First-principles data

harmonic transition-state theory on RPBE//rev-vdW-DF2 gives CH3C(CH2)CH2(ads) → CH3C(CH)CH2(ads) + H(ads) on RhAl(110) with mixed Al/Rh termination a decadic logarithm of the forward rate coefficient in s⁻¹ at 200 °C of 4.6, a decadic logarithm of the forward rate coefficient in s⁻¹ at 300 °C of 6.1, a decadic logarithm of the forward rate coefficient in s⁻¹ at 400 °C of 7.1 and a log10 of the reverse rate constant in s⁻¹ at 300 °C, per site at unit coverages of 8.3.
rev-vdW-DF2 predicts that the reaction TiNCl2* → TiNCl* + Cl* on N/Ti-terminated TiN(100) (remark: this method missed its lab check) has an activation barrier relative to the adsorbed reactant of 1.48 eV.
r²SCAN on HSE06 geometries gives a Va_Hf center in ordered Hf0.5Zr0.5O2 (space group Pc) (polar orthorhombic phase, Hf and Zr in alternate (001) planes, charge -3, spin 1/2, about C1 symmetry, nucleus: Zr with 7 O at 2.03 to 2.31 Å, 4.14 Å from the atom with the most spin) (remark: this charge is never the stable one; the isotropic part is numerically unsure by about 3 MHz; the isotropic part lacks core polarization; in a test radical the isotropic part was over 25% off the all-electron value) a ⁹¹Zr isotropic hyperfine coupling constant of -16.0 MHz.
LDA on r²SCAN+rVV10 geometries predicts that an orthorhombic (Pca2_1) Hf0.5Zr0.5O2(001) ferroelectric capacitor with Mo(110) electrodes at zero bias (single-domain ordered alloy film of 8 cation planes at a biaxial strain of +2%, atomically sharp contacts to bcc molybdenum strained to match it, polarization with respect to the cubic fluorite phase) (remark: not checked against measurements) has an out-of-plane internal field E_int in the film (positive if parallel to the polarization) of -0.5 MV/cm.
r²SCAN-D4//PBE0-D3(BJ) predicts that the gas-phase reaction Sc(iPr-amd)3 → Sc(iPr-amd)2 + iPr-amd (iPr-amd: N,N'-diisopropylacetamidinato) (remark: not checked against measurements) has a bond strength as the dissociation enthalpy at T = 298 K of 444.9 kJ/mol.
optB88-vdW//rev-vdW-DF2 predicts that Ir(CH2CHCH2)(ads) → Ir(CH2CCH2)(ads) + H(ads) on the Ir(211) surface (remark: this method puts whole depositions too far uphill) has a ΔE_rxn (species adsorbed separately) of -0.09 eV.
DFT (LDA) gives NdLuO3 perovskite (Pnma, relaxed to zero stress, pseudocubic a ≤ b ≤ c, monodomain, T = 0 K, strain held fixed) a static relative permittivity εr (lowest principal value) of 20.4, an intermediate principal component of the diagonalized static dielectric tensor of 23.6 and an ε_static (largest eigenvalue) of 26.8.
DFT-r2SCAN predicts that Ta on Hf's site in HfO2 (space group Pca21) (net spin 2 μB at charge -1 and 1 μB at charge -2) (remark: one charge is never the lowest (negative U); this method missed its lab check) has a (−2/−1) CTL above the VBM of 4.56 eV and a (−2/−1) CTL below the CBM of 0.37 eV.
DFT-r2SCAN predicts that an O atom (bonded to 3 In and 1 Zn; 3.21 Å from the defect) at an O vacancy (charge 0; the missing O was bonded to 2 In and 1 Zn; nearest metals In at 1.6 Å, In at 1.7 Å, Zn at 2.2 Å, Ga at 3.2 Å and Zn at 3.3 Å) in low-density a-InGaZnO4 (ρ = 5.24 g/cm³) (remark: not checked against measurements; a learned potential made the glass; with the core hole its sign may differ) has an initial-state O 1s core-level shift (CLS) from the mean O binding energy in the defect-free film of -0.40 eV and an initial-state O 1s core-level shift (CLS) from the same atom's binding energy in the pristine structure of -0.11 eV.
RPBE//rev-vdW-DF2 gives the reaction between surface-bound SiF and H that leaves HF and Si adsorbed on a δ-Ni2Si(100) surface terminated by nickel (Miller indices for b < a < c) (remark: not checked against measurements; the surface itself rearranges) a ΔE_rxn (species adsorbed separately) of 1.30 eV.
HSE06 on r²SCAN geometries gives a Ga atom (bonded to 5 O; 3.30 Å from the defect) at an O vacancy holding two H (charge 0; as two H on metals; the missing O was bonded to 2 Ga and 2 Zn; nearest metals Zn at 1.8 Å, Ga at 2.0 Å, Ga at 2.1 Å, Zn at 2.3 Å and Ga at 3.3 Å) in a-Ga-Zn-O (cation ratio Ga:Zn = 5:1) (remark: such values missed their lab check; a learned potential made the glass) a gallium-71 quadrupolar coupling C_Q of 14.5 MHz.
PBEsol ΔSCF on r²SCAN+rVV10 geometries predicts that a Cl atom (in BCl2; bonded to B) of reacted BCl3 (split into BCl2 (on Al and N) and Cl (on Al)) on clean AlN(10-10) slab (surface coverage 1.08 nm⁻²) (remark: not checked against measurements; other products may be lower) has a Cl 2p3/2 XPS chemical shift referenced to the Cl atom bonded to B in the free BCl3 molecule of -0.70 eV.
DLPNO-CCSD(T)/CBS//B3LYP-D4 plus ωB97M-V/SMD solvation with no outer waters and a literature proton hydration energy predicts that the reaction [Cd(NO3)(H2O)5]⁺(aq) ⇌ [Cd(NO3)(OH)(H2O)4](aq) + H⁺(aq) (ligand, in any protonation state: nitrate) (remark: the same calculation in ωB97M-V/SMD missed its lab check; the method's mean absolute error on like measurements is 4.4 log units) has a pKa (25 °C) of 14.3.
r²SCAN + harmonic transition-state theory gives F_i diffusion in TiSi (space group Pnma) (along [001], the slowest diffusion direction) (remark: not checked against measurements; most of the impurity would be trapped at vacancies, so a measured diffusivity would be lower) a log10 of the diffusion coefficient in m²/s at 100 °C of -27.0, a log10 of the diffusion coefficient in m²/s at 400 °C of -17.6, a log10 of the diffusion coefficient in m²/s at 800 °C of -13.3, a diffusion activation energy Q (from the slope of the Arrhenius plot at 400 °C) of 1.55 eV and a log10 of the diffusion pre-exponential factor D0 (m²/s) at 400 °C of -6.1.
transition-state theory on optB88-vdW//r²SCAN+rVV10 predicts that MoCl5 adsorbed on bare TiC(100) (1.21 nm² cell, gas at 10 Pa) (remark: not checked against measurements) has a log10 θeq of the intact molecule at 250 °C, neglecting reactions of 0.0.
DFT-r2SCAN gives InP (space group F-43m) (in tension along [211], other stresses relaxed) (remark: this method missed its lab check) a theoretical tensile strength, taken at the first true-stress peak of 12.7 GPa and an ideal strength normalized by Young's modulus of 0.138.
RPBE predicts that NiLuC2 (space group Amm2) (remark: not checked against measurements; the lattice has imaginary phonons at 295 K in one or more functionals) has a specific Sharvin conductance, (111) plane of 0.426 ×10¹⁵ S/m² and an orientation-averaged ballistic conductance per unit area of 0.356 ×10¹⁵ S/m².
rev-vdW-DF2//r²SCAN+rVV10 gives TiCl4 adsorbed on a full inhibitor layer of bis(dimethylamino)dimethylsilane (bound by SiMe2(NMe2)2 → SiC6H17N2* + ½ H2; 1.9 per nm²), less one molecule per cell, on bare Ru(0001) (1.57 nm² cell) (remark: not checked against measurements) an energy of molecular adsorption, with negative values meaning bound of -2.97 eV.
PBEsol at r²SCAN's lattice gives the (H_i–Au_Si) defect complex in Si (charge -2, C3v symmetry, local vibrational mode: the only one, mainly a stretch of Au-H) a harmonic vibrational frequency (64-site supercell, single k-point) of 1792 cm-1.
RPBE//r²SCAN+rVV10 predicts that the reaction Ru(C6H6)(chd) → C12H13Ru* + H* (by C-H scission; Ru(C6H6)(chd) = (benzene)(1,3-cyclohexadiene)ruthenium) on clean W(110) (lateral cell area: 1.13 nm²) (remark: r2SCAN+rVV10 missed its lab check on barriers) has an apparent activation energy relative to the separated reactants of -0.61 eV.
RPBE on rescaled rev-vdW-DF2 geometries gives Br substituting for one Si atom in the top layer of the Co/Si-terminated CoSi(100) surface (structural relaxation displaces bromine from the site) (remark: the same calculation in rev-vdW-DF2 missed its lab check on pure metals) a seg. energy (ref. like site at depth 4.4 Å, negative favors this site) of -5.19 eV.
ωB97M-V/C-PCM//B3LYP-D4 gives Si-O bond breaking by HF2⁻ in the water-solvated Si(CH3)(OH)2-OSi(OH)3 cluster model of a low-permittivity organosilicate (3 additional explicit water molecules, 1 M etchant, associative mechanism) (remark: this method missed its lab check; in ωB97M-V/SMD it lies below a neighboring minimum, so is no barrier from that side) a ΔG‡(TS2, H transfer) measured from the separated reactants at 25 °C of 43.0 kJ/mol.
DFT-r2SCAN predicts that an O atom (bonded to 2 In, 1 Ga and 1 Zn; 2.73 Å from the defect) at an O vacancy holding two H (charge +2; as one H on metal and a hydroxyl; the missing O was bonded to 3 In and 1 Zn; nearest metals In at 2.0 Å, Zn at 2.1 Å, In at 2.3 Å, In at 2.7 Å and Ga at 3.1 Å) in amorphous In-Ga-Zn oxide (In:Ga:Zn = 4:2:3) (remark: not checked against measurements; a learned potential made the glass; without the cell's charged background, about 0.2 eV higher per unit of positive charge; with the core hole its sign may differ) has an initial-state O 1s core-level shift (CLS) from the mean O binding energy in the defect-free film of 0.32 eV and an initial-state O 1s core-level shift (CLS) from the same atom's binding energy in the pristine structure of 0.43 eV.
PBE0-D3(BJ)/SMD//B3LYP-D4 with 12 explicit outer waters gives the reaction [Sn(OH)6]²⁻ + H4SiO4 ⇌ [Sn(H3SiO4)(OH)5]²⁻ + H2O in aqueous solution (ligand, in any protonation state: silicate) (remark: not checked against measurements, and ωB97M-V/SMD's mean absolute error on binding constants is 1.8 log units) a logarithm of the equilibrium constant (log_10 K) at 25 °C of 4.9.